First-principles data

NaCaAl4 (space group F-43m) by r²SCAN → calculated density 2.27 g cm⁻³, cohesive energy 3.08 eV atom⁻¹, DOS at E_F 0.60 per eV per atom